S incorporated on the O sublattice (SO) (site 3 of 4) in H2Na2Ni3O10P2 [P-1] (1 of 20 replaced) was studied in DFT-PBEsol (remark: doubtful: it relaxed to a cell whose proportions differ from the given one's by over 8%), where its total magnetization of the cell equals 12 μB and its largest local magnetic moment (spin contribution) equals 1.593 μB.
Within DFT-HSE06, an AsCdInS(11-20) slab [R3m] (10.6-Å-thick slab) is found to have a calculated minimum direct band gap of 1.755 eV.
a η-AuSn4(0 1 0) slab [Ccce] (17.6-Å-thick slab) was studied in DFT-HSE06 (remark: doubtful: it includes the strain energy of another functional's geometry), where its surface energy equals 0.45 J m⁻².
Within PET-OMat-S (machine-learned potential), AlS2Sn [I4/mcm] is found to have a lowest zone-center optical phonon frequency (negative if imaginary) of 48.68 cm^-1.